DFT results

formula & case & theory & remark & result \\
\hline
gas-phase reaction CrO2(OtBu)2 → CrO2(OH)(OtBu) + Me2C=CH2 & - & ωB97M(2)//PBE0-D3(BJ) & not checked against measurements & ΔH(298 K) of reaction 89.7 kJ mol⁻¹ \\
amorphous In-Zn-O with In:Zn = 1:5 & In atom (neighbours O at 2.11, 2.16, 2.17, 2.34, 2.35 and 2.43 Å; nearest metal Zn at 2.99 Å; 4.33 Å from the defect) at an O vacancy (charge +1; the missing O was bonded to 3 In; nearest metals In at 1.9 Å, In at 2.2 Å, In at 2.9 Å, Zn at 3.1 Å and Zn at 3.2 Å) & LAK on r2SCAN geometries & a learned potential made the glass; it may ionize in a larger cell; this form is never the stable one in HSE06 & spin-up minus spin-down s-electron count in the atomic PAW sphere 0.003 electrons; p contribution to the atom's net spin in its projector augmented-wave (PAW) sphere 0.001 electrons; d spin density integrated over the atom's PAW sphere 0.000 electrons \\